When gaseous AlH(NEtMe2) (name: (ethyldimethylamine)hydridoaluminium) is calculated with G0W0@ωB97X-D3(BJ)//ωB97X-D3(BJ), the electron binding energy of occupied level 1, numbered downward from the highest with degenerate levels taken together is 6.6 eV.

We ran transition-state theory on PBEsol on the Sn monomer at an A step (square microfacet) on Pt(111) (remark: the same calculation in r2SCAN+rVV10 missed its lab check on barriers) and found that its rate constant k(25 °C) per path for hops along the step's lower edge is 17000 s⁻¹, its rate constant k(100 °C) per path for hops along the step's lower edge is 770000 s⁻¹, its rate constant k(250 °C) per path for hops along the step's lower edge is 5.9e+07 s⁻¹ and its rate constant k(400 °C) per path for hops along the step's lower edge is 6.5e+08 s⁻¹.

We ran ωB97M-V/C-PCM//B3LYP-D4 on the aqueous cleavage of the P-O bond of PO(OH)2-OPO(OH)2 (a cluster model of phosphosilicate glass) by HF2⁻ (3 further explicit waters, etchant at 1 mol/L, associative path) (remark: this method missed its lab check; the change with temperature is unreliable) and found that its log₁₀(k_TST/s⁻¹) per bond (80 °C, [etchant] = 1 M) is -0.4.

When Zr(CH3O)(MeCp)2(CH2) adsorbed on Al-terminated D023-ZrAl3(110) is calculated with rev-vdW-DF2 (remark: this method missed its lab check), the formation energy relative to Zr(s), CH₄(g), H₂O(g) and H₂(g) is 9.46 eV.

When a C atom (in C5HF6O2; bonded to H and 2 C) of reacted hexafluoroacetylacetone (enol) (split into C5HF6O2 (on Zn) and H (on O)) on fluorinated w-ZnO(101̄0), 11.9 F nm⁻² (coverage = 0.75/nm2) is calculated with r2SCAN ΔSCF on r2SCAN+rVV10 geometries (remark: its lab check passed, but had no case like this; the surface is metastable, as it has a lower form; other products may be lower), the C 1s BE (vs. E_vac of the adsorbate-free surface, one-point calibration to experiment) is 291.10 eV.

When strontium incorporated on the lanthanum sublattice next to nitrogen incorporated on the oxygen sublattice in hexagonal La₂O₃ (P3̄m1) (charge +3, spin 1/2, on the O site with 4 La at a mean 2.39 Å, about C1 symmetry, nucleus: O with 1 N at 1.35 Å, 1 Sr at 2.45 Å and 3 La at 2.52 to 3.26 Å, 1.35 Å from the atom with the most spin, mean of 2 alike) is calculated with PBEsol on HSE06 geometries, the ¹⁷O A_iso is -9.74 MHz, the anisotropic part b of the ¹⁷O hyperfine interaction (A∥ = a_iso + 2b) is -33.2 MHz, the ¹⁷O quadrupole coupling constant is -11.3 MHz and the spin density integrated over the atom's Voronoi cell is 0.197 electrons.

When the transition state in the aqueous oxidation of the Ge-Ge bond of GeH3-GeH3 (a cluster model of germanium) by H2O2 with HCl (3 further explicit waters, etchant at 1 mol/L, its parts already together, one-step oxidation; at this point: 2 Ge-O bonds form, Ge-Ge breaks, O-O breaks and H transfer) is calculated with B3LYP-D4/C-PCM, the r(Ge–Ge_leaving) is 2.591 angstrom, the modulus of the imaginary frequency ω_i is 583 cm^-1, the germanium–oxygen separation along the forming bond is 2.449 angstrom and the angle between the incoming and leaving groups at the reaction center is 58 degrees.

When an isolated W atom dissolved in bond-switching-generated amorphous SiO₂ of standard density (charge state +1, averaged over cells) is calculated with r2SCAN+rVV10 on r2SCAN geometries (remark: not checked against measurements; the glass is a bond-switching model; a lower path may be missing; an electronic state is unsure), the migration barrier over 10 Å from the lowest-energy site is 2.29 eV.

We ran PBEsol ΔSCF on HSE06 geometries on a Si atom (bonded to 2 O at 1.60 to 1.75 Å and 2 N at 1.67 Å; 1.6 Å from the defect's centre; 1.0 Å into the amorphous Si4O5N2 from the interface) at an N vacancy (charge +1; 0.4 Å into the amorphous Si4O5N2 from the interface) in a stack of Si(001) with an overlayer of Si₄O₅N₂ (remark: atoms' shifts narrowly missed their lab check; one small model of the interface; atoms move off their sites; the frozen core made Si's shifts 12% too large in test molecules) and found that its XPS binding-energy shift of Si 2p from the same atom's defect-free value is 1.30 eV, its initial-state term of ΔE_B(Si 2p) relative to the same atom in the defect-free model is 1.27 eV and its Si 2p chemical shift due to final-state effects, relative to the same atom in the defect-free system is 0.03 eV.

We ran r²SCAN on an interstitial fluorine atom next to arsenic incorporated on the silicon sublattice in 4H-SiC (P6₃mc) (4H polytype, charge 0, on the Si site with 4 C at 1.88 to 1.89 Å, atom: F with 3 Si at 1.87 to 1.90 Å and 6 C at 2.26 to 2.31 Å, part of the defect) and found that its ground-state Bader charge of F is -0.97 e.

We ran optB88-vdW//rev-vdW-DF2 on AlHCl adsorbed on the Al/Cu-terminated (001) surface of η2-CuAl, indexed with b < c < a (remark: the same calculation in rev-vdW-DF2 missed its lab check) and found that its ΔE_form with Al(s) and HCl(g) as reference states is -2.14 eV.

When a shorted FeCAP made of (111)-oriented Pca21 ZrO₂ and Ru(0001) electrodes (6 cation planes thick, hcp Ru strained to fit the film, abrupt single-domain model, polarization counted from cubic fluorite, with 1/2 H added for each outermost cation at its top interface, polarized toward the top interface, planes counted from the interface that the polarization points away from) is calculated with r2SCAN+rVV10 (remark: not checked against measurements), the DOS(E_F) of cation plane 1 is 0.087 per eV per cation, the DOS(E_F) of cation plane 2 is 0.0047 per eV per cation, the DOS(E_F) of cation plane 3 is 0.00026 per eV per cation, the DOS(E_F) of cation plane 4 is 0.00019 per eV per cation, the DOS(E_F) of cation plane 5 is 0.0041 per eV per cation and the DOS(E_F) of cation plane 6 is 0.074 per eV per cation.

We ran RPBE on r2SCAN geometries on germanium incorporated on the titanium sublattice in TiC (Fm3̄m) (element-rich limits at μ_i = μ_i(pure element) or where a vacancy formation energy reaches zero, other compounds neglected) (remark: not checked against measurements) and found that its solution energy of Ge under Ti-rich conditions, relative to bulk Ge is 4.67 eV and its solution energy of Ge under C-rich conditions, relative to bulk Ge is 4.17 eV.

When one N2 molecule in amorphous GeSe2 (at one cell's lowest site, centred 3.5 Å from the nearest atom of the undisturbed glass, closest contact N to Se 3.53 Å, at rest) is calculated with r2SCAN+rVV10 (remark: a learned potential made the glass), the atoms-in-molecules (AIM) net molecular charge is -0.04 e, the intramolecular bond distance is 1.113 angstrom, the maximum atomic displacement of the glass is 0.13 angstrom and the E_strain (glass) is 0.01 eV.

We ran HSE06 on r2SCAN geometries on an O atom (bonded to 2 In and 1 Ga; 3.92 Å from the defect) at interstitial H (charge -1; as a hydroxyl; nearest metals Ga at 2.4 Å, Zn at 2.6 Å, In at 2.8 Å, Ga at 3.0 Å and Ga at 3.1 Å) in amorphous In-Ga-Zn oxide (In:Ga:Zn = 2:3:1) (remark: such values missed their lab check; a learned potential made the glass; metals trap two of the electrons, and in HSE06 such forms are almost never as stable as charge +1; includes a lasting rearrangement of the glass) and found that its C_Q(¹⁷O) is 6.23 MHz.

When an O atom (bonded to 2 Ga and 1 Zn at 1.86 to 1.96 Å) (the lower in coupling of 2 such) in amorphous oxide of Ga and Zn in the atomic ratio 1:2 (melt-quench model no. 5, without defects) is calculated with HSE06 on r2SCAN geometries (remark: such values missed their lab check; a learned potential made the glass), the C_Q(¹⁷O) is 5.05 MHz.

We ran r2SCAN+rVV10 on the band of the Si-O stretch of OH bonded to Ru and Si (one mode per cell) at the reacting site after the step O-Ru(C5H5)* + HCOOH → O-Ru(O2CH)* + CpH (earlier: RuCp2 binds at O-H and loses Cp as CpH) on OH-terminated α-cristobalite SiO₂(101) with 4.9 single Si-OH groups per nm² (cell covering 1.6 square nanometres) (remark: not checked against measurements; the product may have lower forms; less sure, as it couples to atoms that were held) and found that its absolute IR intensity A per cell (E-field perpendicular to the surface) is 21 km/mol.

We ran RPBE//rev-vdW-DF2 on Si₃H₈(ad) → SiH₃SiH₂SiH₂(ad) + H(ad) on Co/Si-terminated CoSi(100) precovered with CO at 3.4 × 10¹⁴ cm⁻² (1.17 nm² of surface per periodic cell) (remark: not checked against measurements; it may split as it lands; an adsorbate has partly split) and found that its reaction energy at infinite separation of the adsorbed species is -0.58 eV.

When manganese incorporated on the gallium sublattice next to cadmium incorporated on the gallium sublattice in wurtzite GaN (charge +1, spin 1, about Cs symmetry, nucleus: Ga with 4 N at 1.88 to 2.05 Å, 3.26 Å from the atom with the most spin, mean of 2 alike) is calculated with r2SCAN on HSE06 geometries (remark: the isotropic part lacks core polarization; in a test radical the isotropic part was over 25% off the all-electron value), the ⁶⁹Ga isotropic hyperfine coupling is 25.4 MHz and the Ga-69 dipolar hyperfine constant A_dip (A∥ = A_iso + 2A_dip) is 1.84 MHz.

We ran r2SCAN ΔSCF on r2SCAN+rVV10 geometries on a surface F atom (bonded to Hf; 1.8 Å below the adsorbate-free surface's top heavy atom) beside intact adsorbed H2S on amorphous HfO₂ surface with F at an areal density of 6.7 atoms/nm² (coverage = 0.84/nm2) (remark: its lab check passed, but had no case like this; one small patch, and a learned potential made the glass; the surface is metastable, as it has a lower form) and found that its F 1s BE (vs. E_vac of the adsorbate-free surface, one-point calibration to experiment) is 690.39 eV.

We ran r2SCAN on HSE06 geometries on tungsten incorporated on the hafnium sublattice in ordered Hf₀.₅Zr₀.₅O₂ (Pc) (polar orthorhombic phase, Hf and Zr in alternate (001) planes, charge +1, spin 1/2, about C1 symmetry, nucleus: O with 1 W at 2.03 Å, 1 Hf at 2.09 Å and 1 Zr at 2.20 Å, 2.03 Å from the atom with the most spin) (remark: in a test radical the isotropic part was over 25% off the all-electron value) and found that its ¹⁷O A_iso is -2.03 MHz and its anisotropic part b of the ¹⁷O hyperfine interaction (A∥ = a_iso + 2b) is -3.50 MHz.

We ran r2SCAN ΔSCF on r2SCAN+rVV10 geometries on a surface Ta atom (bonded to 10 Ta, and to Si of the adsorbate; 0.1 Å above the adsorbate-free surface's top heavy atom) beside the adsorbed product of the step SiH3* → SiH2* + H* (earlier: SiH4 dissociates at its bond to H) on uncovered (110) face of tantalum (coverage = 0.81/nm2) (remark: its lab check passed, but had no case like this; the product may have lower forms) and found that its E_B(Ta 4f7/2) (E_F = 0, calibrated to one experimental line) is 22.04 eV, its Ta 4f7/2 core-level shift with respect to the substrate line is 0.47 eV, its initial-state Ta 4f7/2 chemical shift referenced to the substrate signal is 0.58 eV and its ΔBE_final(Ta 4f7/2) vs. substrate peak is -0.11 eV.

We ran PBE0-D3(BJ)//ωB97X-D3(BJ) on the initial complex of BBr(CH₂CH₃)₂ with Zn(C₂H₅)₂ on the gas-phase ligand-exchange pathway to B(CH₂CH₃)₃ + Zn(C₂H₅)Br (calculated as a singlet) (remark: not checked against measurements) and found that its H(298 K) − ΣH(free reactants, 298 K) is -21.9 kJ/mol.

We ran r²SCAN on substitutional Al on Mo sites at the (112)[11̄0] symmetric tilt grain boundary of C11b-MoSi₂ (one solute per 0.82 nm² of boundary area) (remark: not checked against measurements) and found that its surface binding energy of the solute with respect to a substitutional site in bulk MoSi₂, most stable site on either fracture surface, negative for binding is -3.17 eV.

When gold incorporated on the zinc sublattice in ordered Mg₀.₅Zn₀.₅O (Pmc2₁) (alloy with ordered site occupancies) is calculated with r²SCAN (remark: this charge state isn't settled), the net atomic charge of Au from Bader analysis, defect charge state +1 is 0.89 e.

When single-layer α-In₂Se₃-structured Ga₂Se₂Te with atomic planes Se/Ga/Se/Ga/Te from the bottom up (the polar form is the one with its fourfold metal below, lowest form kept from a search in a 1×2 cell, on the polar form's lattice, space group Pm) is calculated with r2SCAN+rVV10 (remark: not checked against measurements; only roughly relaxed, and may have returned to the polar or another known form), the magnitude of the electrostatic potential step across it is 0.68 V and the thickness t between the top and bottom planes of atoms is 8.20 angstrom.

When a Si atom (bonded to 5 O at 1.69 to 1.79 Å; bonded to the added O; 2.1 Å into the amorphous SiO2 from the interface) at interstitial O (charge -2; 1.6 Å into the amorphous SiO2 from the interface) in a stack of a-SiO₂/a-InGaZnO₄ stack is calculated with HSE06 ΔSCF (remark: atoms' shifts narrowly missed their lab check; one small model of the interface; includes a wider rearrangement of the stack; atoms move off their sites; the frozen core made Si's shifts 12% too large in test molecules), the XPS binding-energy shift of Si 2p from the same atom's defect-free value is -1.44 eV.

We ran ωB97M-V//ωB97X-D3(BJ) on the gas-phase DEA channel NbF₅(py) + e⁻ → NbF₅⁻ + py (py: pyridine) (remark: not checked against measurements) and found that its thermodynamic threshold (T = 0 K) is -0.64 eV.

When the aqueous conversion of [Ca(C2H7O7P2)(H2O)5]⁺ (distorted pentagonal bipyramidal, singlet, ligand bound by 2 phosphoryl O, protonated at alcohol O and phosphoryl O ×3) to [Ca(C2H7O7P2)(H2O)4]⁺ (octahedral, singlet, ligand bound by 2 phosphoryl O, protonated at alcohol O and phosphoryl O ×3) (balanced by liquid water; ligand, in any protonation state: 1-hydroxyethane-1,1-diphosphonate) is calculated with ωB97M-V/SMD//B3LYP-D4 with no outer waters (remark: not checked against measurements), the standard Gibbs free energy change at 25 °C is 8.7 kJ/mol.

When P on In's site next to a vacancy of In in zinc-blende InP (F-43m) (charge 0, spin 1/2, about Cs symmetry, nucleus: P with 4 In at 2.56 to 2.58 Å, 4.07 Å from the atom with the most spin, mean of 2 alike) is calculated with HSE (remark: a lower, rearranged state exists; the isotropic part lacks core polarization), the isotropic component of the phosphorus-31 hyperfine tensor is 34.1 MHz and the ³¹P anisotropic hyperfine coupling constant b (A∥ = a + 2b) is 14.9 MHz.

When N on O's site next to interstitial Cu in alpha-Al2O3 (R-3c) (charge -1, spin 1/2, about C1 symmetry, nucleus: O with 4 Al at 1.85 to 2.08 Å, 2.08 Å from the atom with the most spin) is calculated with DD-PBE0 on HSE06 geometries (remark: this charge is never the stable one; the sign means little, as η is near 1), the ¹⁷O quadrupole coupling constant is 2.71 MHz.

When an In atom (bonded to 6 O; 3.72 Å from the defect) at an O vacancy holding one H (charge +1; as H on metal; the missing O was bonded to 1 In and 2 Ga; nearest metals Ga at 1.9 Å, Ga at 2.5 Å, In at 2.6 Å, In at 2.9 Å and Ga at 3.6 Å) in amorphous oxide of In and Ga in the atomic ratio 2:1 is calculated with LAK on r2SCAN geometries (remark: such values missed their lab check, which had only other elements; a learned potential made the glass), the QCC C_Q for In-115 is 162 MHz.